{"compound": "(1̄11) surface of monoclinic HfO₂, originally clean, then dosed with 0.8 HBr per nm²", "system": "recoil ejection of H from the surface, kick along the outward normal to the H atom, which has 1 H-O bond to the surface and lies 0.39 Å below the highest atom, 1.31 nm² cell at 0 K, one trajectory after a recoil of 5.704 eV", "method": "r2SCAN molecular dynamics", "rise of the H (at 1.74 fs) [Å]": 0.53, "rise of the H (at 4.18 fs) [Å]": 1.03, "rise of the H (at 9.28 fs) [Å]": 1.52, "rise of the H (at 18.51 fs) [Å]": 2.04}
{"compound": "rearranged form of amorphous InGaZnO4 with OH", "system": "recoil ejection of H from the surface, kick along the outward normal to the H atom, which has 1 H-O bond to the surface and is outermost, 1.16 nm² cell at 0 K, one trajectory after a recoil of 6.049 eV", "method": "r2SCAN molecular dynamics", "remark": "a learned potential made the glass", "rise of the H (at 1.67 fs) [Å]": 0.53, "rise of the H (at 3.85 fs) [Å]": 1.03, "rise of the H (at 7.53 fs) [Å]": 1.52, "rise of the H (at 15.1 fs) [Å]": 2.04}